a dielectric-dependent hybrid + spin-orbit coupling gives SrTiO<sub>3</sub>/NaTaO<sub>3</sub>, (001) orientation, at the in-plane lattice constant of NaTaO<sub>3</sub> a valence band step from NaTaO<sub>3</sub> to SrTiO<sub>3</sub> of 0.643 eV, a calculated band gap E<sub>g</sub> of SrTiO<sub>3</sub> of 3.49 eV and a calculated band gap E<sub>g</sub> of NaTaO<sub>3</sub> of 4.48 eV.
a dielectric-dependent hybrid + spin-orbit coupling gives SrZr0.25Ge0.75O3/Sr0.5Pb0.5TiO3 on Sr0.5Pb0.5TiO3(001) a valence band step from Sr<sub>0.5</sub>Pb<sub>0.5</sub>TiO<sub>3</sub> to SrZr<sub>0.25</sub>Ge<sub>0.75</sub>O<sub>3</sub> of -1.05 eV, a calculated band gap E<sub>g</sub> of SrZr<sub>0.25</sub>Ge<sub>0.75</sub>O<sub>3</sub> of 4.64 eV and a calculated band gap E<sub>g</sub> of Sr<sub>0.5</sub>Pb<sub>0.5</sub>TiO<sub>3</sub> of 2.56 eV.
a dielectric-dependent hybrid + spin-orbit coupling predicts that Ba<sub>0.5</sub>Sr<sub>0.5</sub>ZrO<sub>3</sub>/LaScO<sub>3</sub>, (001) orientation, at the in-plane lattice constant of Ba<sub>0.5</sub>Sr<sub>0.5</sub>Zr<sub>0.5</sub>Sn<sub>0.5</sub>O<sub>3</sub> has a valence band step from LaScO<sub>3</sub> to Ba<sub>0.5</sub>Sr<sub>0.5</sub>ZrO<sub>3</sub> of -0.457 eV, a calculated band gap E<sub>g</sub> of Ba<sub>0.5</sub>Sr<sub>0.5</sub>ZrO<sub>3</sub> of 5.49 eV and a calculated band gap E<sub>g</sub> of LaScO<sub>3</sub> of 6.06 eV.
HSE06 + spin-orbit coupling predicts that Al<sub>0.625</sub>Ga<sub>0.375</sub>N/Al<sub>0.5</sub>Ga<sub>0.5</sub>N, (0001) orientation, at the in-plane lattice constant of AlN (remark: this method failed a lab check: barrier for holes) has a valence band step from Al<sub>0.5</sub>Ga<sub>0.5</sub>N to Al<sub>0.625</sub>Ga<sub>0.375</sub>N of -0.122 eV.
a dielectric-dependent hybrid + spin-orbit coupling predicts that β-AlIn<sub>0.25</sub>Ga<sub>0.75</sub>O<sub>3</sub>/β-Ga<sub>2</sub>O<sub>3</sub>, (−201) orientation, at the in-plane lattice constant of β-Ga<sub>2</sub>O<sub>3</sub> (remark: this method failed a lab check: barrier for holes) has a valence band step from β-Ga<sub>2</sub>O<sub>3</sub> to β-AlIn<sub>0.25</sub>Ga<sub>0.75</sub>O<sub>3</sub> of -0.0388 eV.
HSE06 + spin-orbit coupling gives Al<sub>0.1875</sub>Ga<sub>0.8125</sub>N/In<sub>0.125</sub>Al<sub>0.3125</sub>Ga<sub>0.5625</sub>N, (10−10) orientation, at the in-plane lattice constant of Al<sub>0.1875</sub>Ga<sub>0.8125</sub>N (remark: this method failed a lab check: barrier for holes) a valence band step from In<sub>0.125</sub>Al<sub>0.3125</sub>Ga<sub>0.5625</sub>N to Al<sub>0.1875</sub>Ga<sub>0.8125</sub>N of -0.112 eV.
a dielectric-dependent hybrid + spin-orbit coupling predicts that Ba<sub>0.5</sub>Ca<sub>0.5</sub>TiO<sub>3</sub>/Ba<sub>0.5</sub>Pb<sub>0.5</sub>SnO<sub>3</sub>, (001) orientation, at the in-plane lattice constant of KTaO<sub>3</sub> has a valence band step from Ba<sub>0.5</sub>Pb<sub>0.5</sub>SnO<sub>3</sub> to Ba<sub>0.5</sub>Ca<sub>0.5</sub>TiO<sub>3</sub> of -0.0214 eV, a calculated band gap E<sub>g</sub> of Ba<sub>0.5</sub>Ca<sub>0.5</sub>TiO<sub>3</sub> of 3.30 eV and a calculated band gap E<sub>g</sub> of Ba<sub>0.5</sub>Pb<sub>0.5</sub>SnO<sub>3</sub> of 3.16 eV.
a dielectric-dependent hybrid + spin-orbit coupling gives BaSnO<sub>3</sub>/PbZr<sub>0.75</sub>Sn<sub>0.25</sub>O<sub>3</sub>, (001) orientation, at the in-plane lattice constant of BaSnO<sub>3</sub> a valence band step from PbZr<sub>0.75</sub>Sn<sub>0.25</sub>O<sub>3</sub> to BaSnO<sub>3</sub> of -1.18 eV, a calculated band gap E<sub>g</sub> of BaSnO<sub>3</sub> of 3.03 eV and a calculated band gap E<sub>g</sub> of PbZr<sub>0.75</sub>Sn<sub>0.25</sub>O<sub>3</sub> of 3.49 eV.
HSE06 + spin-orbit coupling predicts that Al<sub>0.125</sub>Ga<sub>0.875</sub>N/GaN, (0001) orientation, at the in-plane lattice constant of In<sub>0.1875</sub>Ga<sub>0.8125</sub>N (remark: this method failed a lab check: barrier for holes) has a valence band step from GaN to Al<sub>0.125</sub>Ga<sub>0.875</sub>N of -0.0758 eV.
HSE06 + spin-orbit coupling gives In0.25Ga0.75N/GaN on ZnO(0001) (remark: this method failed a lab check: barrier for holes) a valence band step from GaN to In<sub>0.25</sub>Ga<sub>0.75</sub>N of 0.172 eV.
a dielectric-dependent hybrid + spin-orbit coupling gives SrTiO<sub>3</sub>/CaSnO<sub>3</sub>, (001) orientation, at the in-plane lattice constant of SrTiO<sub>3</sub> a valence band step from CaSnO<sub>3</sub> to SrTiO<sub>3</sub> of 1.11 eV, a calculated band gap E<sub>g</sub> of SrTiO<sub>3</sub> of 3.45 eV and a calculated band gap E<sub>g</sub> of CaSnO<sub>3</sub> of 5.19 eV.
a dielectric-dependent hybrid + spin-orbit coupling gives β-Al<sub>0.5</sub>In<sub>0.5</sub>GaO<sub>3</sub>/β-Al<sub>0.25</sub>Ga<sub>1.75</sub>O<sub>3</sub>, (010) orientation, at the in-plane lattice constant of β-Al<sub>0.25</sub>Ga<sub>1.75</sub>O<sub>3</sub> (remark: this method failed a lab check: barrier for holes) a valence band step from β-Al<sub>0.25</sub>Ga<sub>1.75</sub>O<sub>3</sub> to β-Al<sub>0.5</sub>In<sub>0.5</sub>GaO<sub>3</sub> of 0.227 eV.